transition-state theory on optB88-vdW//r2SCAN+rVV10 (no better than guessing on published processes) gives the initial uptake of HfCl4 after the inhibitor trimethylamine (100 Pa; a layer with a one-molecule gap in each cell wherever it stays) on clean W(110) vs. a-Si3N4 bearing 4.3 NH2/nm² and 4.3 NH/nm² (10 Pa precursor partial pressure) (remark: r2SCAN+rVV10 missed its lab check on sticking probabilities; first steps on ideal surfaces, not a film's selectivity; one patch of a glass that a learned potential made; the limits are for a further step that takes 1 s or no time; the slab has a lower form; this approach missed its lab check on selectivity; uptake on Si3N4 may be too high; uptake on W(110) is rough) a minimum log10 ratio of the uptake rate on W(110) to that on Si3N4 at 150 °C of -1.5, a minimum log10 ratio of the uptake rate on W(110) to that on Si3N4 at 250 °C of -4.6, a minimum log10 ratio of the uptake rate on W(110) to that on Si3N4 at 350 °C of -6.7, an upper bound on log10 of the uptake-rate ratio, W(110) to Si3N4, at 150 °C of 0.0, an upper bound on log10 of the uptake-rate ratio, W(110) to Si3N4, at 250 °C of 0.0 and an upper bound on log10 of the uptake-rate ratio, W(110) to Si3N4, at 350 °C of 0.0.